Formula & Symmetry & Case & Theory & Remark & Result \\
\hline
dissociation of adsorbed HCHO into CH₂* and O* on Al-terminated Al₃Ta(110) & - & - & RPBE//rev-vdW-DF2 & - & activation barrier from the adsorbed reactant 0.25 eV; energy of the transition state relative to the gas-phase reactant -0.61 eV \\
gaseous IrO2 & - & - & PBE0-D3(BJ) & - & dipole moment 0.52 D; HOMO energy -8.54 eV; calculated HOMO-LUMO gap 3.10 eV; zero-point energy 13.0 kJ/mol; standard entropy at 298 K 278 J/(mol K) \\
gas-phase dissociation SbCl2(OMe) → SbCl(OMe) + Cl & - & - & CCSD(T)//ωB97X-D3(BJ) & not checked against measurements & bond dissociation energy at 0 K 3.57 eV \\
amorphous form of In₂O₃ & - & O atom (of a hydroxyl; neighbours In at 2.16 Å (which has 5 O), In at 2.33 Å (5 O), In at 2.34 Å (6 O); H at 0.967 Å; 0.97 Å from the defect) at interstitial H (charge +1; as a hydroxyl; nearest metals In at 2.7 Å, In at 2.7 Å, In at 2.7 Å, In at 2.8 Å and In at 2.9 Å), broadened by 1 eV, energy scale aligned to the experimental peak of ZnO & r2SCAN with half a core hole & such values missed their lab check; a learned potential made the glass & onset of the O K-edge absorption (where the cross-section reaches 0.25 Mb) 533.08 eV; centroid of the O K-edge absorption (over 528 to 548 eV) 539.84 eV; peak energy of the O K-edge absorption (the only peak) 538.8 eV \\
low-density a-InGaZnO₄ (ρ = 5.24 g/cm³) & - & Zn atom (neighbours O at 1.81, 1.85 and 1.97 Å; nearest metal Ga at 2.89 Å; 2.44 Å from the defect) at an O vacancy (charge +2; the missing O was bonded to 2 In and 2 Zn; nearest metals In at 2.4 Å, Zn at 2.4 Å, Zn at 2.5 Å, In at 2.7 Å and Ga at 3.4 Å) & LAK ΔSCF on r2SCAN geometries & not checked against measurements; a learned potential made the glass; without the cell's charged background, about 0.2 eV higher per unit of positive charge & core-level Zn 2p binding-energy shift (relative to its element's mean in the defect-free film) 0.76 eV \\
gas-phase reaction Ru(C2H5)Cp(CO)2 + HOSiH2OSiH2OH → Ru(OSiH2OSiH2OH)Cp(CO)2 + C2H6 & - & second reactant: a molecular model of a pair of neighbouring silanols; surface modeled: silica & transition-state theory with Eckart tunneling on r2SCAN-D4//ωB97X-D3(BJ) & not checked against measurements; a proton relay through the neighboring OH wasn't searched, and can be far lower; a lower saddle may exist & log10 of the rate constant in cm³ molecule⁻¹ s⁻¹ (100 °C, high-pressure limit) -35.9; log10 of the rate constant in cm³ molecule⁻¹ s⁻¹ (200 °C, high-pressure limit) -31.9; log10 of the rate constant in cm³ molecule⁻¹ s⁻¹ (300 °C, high-pressure limit) -29.2; log10 of the rate constant in cm³ molecule⁻¹ s⁻¹ (400 °C, high-pressure limit) -27.4 \\
cubic boron monoarsenide & F4̄3m & hydrogen interstitial, q = -1 & PBEsol & from a small supercell, whose images affect the defect strongly & distance from H to B (the nearest B) 1.24 Å; stretching force constant between H and B (the nearest B) 13.1 eV/Å²; distance from H to B (the 2nd to 4th nearest B) 2.19 Å; stretching force constant between H and B (the 2nd to 4th nearest B) 0.1 eV/Å²; distance from H to As (the 3 nearest As) 2.33 Å; stretching force constant between H and As (the 3 nearest As) 2.0 eV/Å² \\
gas-phase dissociation GeH3Et → GeH3 + C2H5 & - & - & CCSD(T)//ωB97X-D3(BJ) & not checked against measurements & bond dissociation energy at 0 K 3.19 eV \\
beta-gallia & - & nickel at the gallium position, charge -1, spin 1, on the Ga site with 6 O at a mean 2.00 Å, about Cs symmetry, nucleus: Ni with 6 O at 2.01 to 2.14 Å, part of the defect and with the most spin & DD-PBE0 on HSE06 geometries & - & net spin on the atom (in its Voronoi cell) 1.752 electrons \\
1L-In₂S₃ (α-In₂Se₃ type) & - & at -4% biaxial strain, uniform polarization reversal at fixed lattice, at the transition state & r2SCAN+rVV10 & not checked against measurements & shortest In-S distance (In with 4 neighbors) 2.38 Å; longest In-S distance (In with 4 neighbors) 2.49 Å; shortest In-S distance (In with 6 neighbors) 2.49 Å; longest In-S distance (In with 6 neighbors) 2.80 Å \\
interstitial H near the orthorhombic HfO₂(100)/amorphous SiO₂ interface & - & on the a-SiO₂ side, 0.8 Å from interface 2, bonds: 1 O at charge +1, 2 Hf at charge -1 & HISS & one site in one model; a metastable level in HSE06; the H stays a proton, with its electrons on the stack's own atoms; its depth differs with its charge; the same calculation in HSE06 missed its lab check & transition level above valence band of orthorhombic HfO2 (0/-1) 3.86 eV \\
amorphous SiO₂ with a methylated surface, used as a model of SiOCH, having 2.8 Si-CH₃ and 1.4 OH per square nanometer & - & SiH2I2 adsorbed on a full inhibitor layer of (dimethylamino)trimethylsilane (bound by SiMe3(NMe2) + H* → SiC3H9* + C2H7N; 0.7 per nm²), cell footprint 1.45 nm², gas pressure set to 10 Pa & transition-state theory on optB88-vdW//r2SCAN+rVV10 & not checked against measurements; one patch of a glass that a learned potential made; the slab may have a lower form; with estimated vibrations & log10 of the equilibrium fractional coverage by the intact molecule, ignoring reactions (400 °C) -8.5 \\
bare m-WO₃(001) surface & - & ordered monolayer of the phosphonic acid C11H25O4P (R-PO(OH)2 → RPO3H* + H*, R = 11-hydroxyundecyl, H* on a surface anion), packing density 3.69 molecules/nm², 2 per supercell & BEEF-vdW on rev-vdW-DF2 geometries & this kind of calculation missed its lab check; such changes were mostly too negative; protons moved, so the layer isn't quite the equation's product & change in work function on coating (the step in the vacuum level, with no band bending) -1.77 eV \\
missing oxygen atom in amorphous In-Ga oxide with an In-to-Ga atomic ratio of 1:2 & - & S5 (180-atom structural model) & r2SCAN & a learned potential made the glass; not checked against measurements; the RPA puts such levels lower in energy & transition level below conduction band (+2/0, between each charge's most stable site) -0.37 eV \\
CH₃C(C)CH₃* on Rh(111) & - & - & RPBE//rev-vdW-DF2 & the same calculation in rev-vdW-DF2 missed its lab check & formation energy (against CH4(g) and H2(g)) 3.81 eV \\
reaction Mo(N(CH3)2)4(g) + Si2H6(g) → MoSi2(s) + 4 CH3NCH2(g) + 5 H2(g) & - & - & CCSD(T) with measured sublimation enthalpies and rev-vdW-DF2's formation energy of the solid & - & reaction enthalpy at 298 K -0.19 eV \\